Computed values

- A15 V3Pd [Pm-3n], +3.38% shear strain between [001] and [110]: MEAM (force field) total energy per atom referenced to zero strain 3.277 meV per atom, stress in shear 2.165 GPa
- monoclinic Cu2InGa4 [C2/m, monoclinic]: PBEsol density 7.259 g/cm^3, ⟨dNN⟩ 2.548 Å, unit cell dimension a 8.320 Å, b 5.184 Å, lattice parameter c 5.945 Å, β (conventional cell) 111.7 deg